DFT results

r²SCAN ΔSCF on r²SCAN+rVV10 geometries predicts that a surface Si atom (bonded to Cl and Ge, and to 2 O of the adsorbate; 1.2 Å below the adsorbate-free surface's top heavy atom) beside reacted O3 (split into 2 × O (on Si) and O (on Ge and Si)) on Si0.5Ge0.5(100)-(2×1):Cl with one Cl per dimer atom (adsorption density 0.82 nm⁻²) (remark: one random arrangement of the alloy; other products may be lower) has an E_B(Si 2p3/2) (adsorbate-free surface E_vac = 0, calibrated to one experimental line) of 107.29 eV, a Si 2p3/2 binding energy shift relative to the substrate peak of 1.98 eV, a Si 2p3/2 BE shift from the substrate line (initial-state part only) of 0.84 eV and a final-state (screening) contribution to the Si 2p3/2 binding energy shift from the substrate line of 1.14 eV.
PBEsol ΔSCF on r²SCAN+rVV10 geometries predicts that a Si atom (in C4H12NSi; bonded to 2 H and N, and to O of the surface) of the adsorbed product of the step O-H* + SiH2(NEt2)2 → O-SiH2(NEt2)* + HNEt2 on OH/H-terminated Si(100)-(2×1) (one of each per dimer, all OH on the same side of the dimer row) (adsorption density 0.85 nm⁻²) (remark: its lab check passed, but had no case like this; the surface is metastable, as it has a lower form; the product may have lower forms) has an E_B(Si 2p3/2) (adsorbate-free surface E_vac = 0, calibrated to one experimental line) of 105.98 eV and a Si 2p3/2 binding energy shift relative to the substrate peak of 2.27 eV.
PBEsol ΔSCF on r²SCAN+rVV10 geometries predicts that a surface Si atom (bonded to 3 N, and to N of the adsorbate; 0.2 Å below the adsorbate-free surface's top heavy atom; Si-N 1.63 to 1.79 Å, Si-adsorbate N 1.85 Å) beside intact adsorbed Sn(NMe2)4 on bare β-Si3N4(0001) (coverage 0.67 per nm²) (remark: its lab check passed, but had no case like this; the surface is metastable, as it has a lower form) has an E_B(Si 2p3/2) (adsorbate-free surface E_vac = 0, calibrated to one experimental line) of 106.80 eV and a Si 2p3/2 binding energy shift relative to the substrate peak of 0.07 eV.
PBEsol ΔSCF on r²SCAN+rVV10 geometries gives a Si atom (in H5Si2; bonded to 2 H and Si, and to O of the surface) of reacted Si2H6 (split into H5Si2 (on Hf and O) and H (on Hf)) on clean m-HfO2(001) (adsorption density 0.95 nm⁻²) (remark: its lab check passed, but had no case like this; the surface is metastable, as it has a lower form; other products may be lower) an E_B(Si 2p3/2) (adsorbate-free surface E_vac = 0, calibrated to one experimental line) of 106.98 eV.